Crystal & Space group & Method & Remark & top zone-centre optical mode [cm^-1] \\
\hline
Sr2RuRhGe2 & #115 & GGA-PBEsol & without LO-TO splitting & 254 \\
Hf3TaRh2 & #123 & PET-MAD-S 1.6 (machine-learned potential) & without LO-TO splitting & 179 \\